Computed values

According to r2SCAN meta-GGA, Ge2 Si2 V1 W1 in C2/m, #12 has a V-site bond length averaged over the 10 nearest neighbours of 2.606 Å.